DFT results

DFT-r2SCAN gives Th2RuRhGe2 (space group Imm2) a net magnetic moment of 0.00 μB per atom.
DFT-r2SCAN predicts that tetragonal MgNi₂C (space group P4/mmm, No. 123) has a net magnetic moment of 0.17 μB per atom.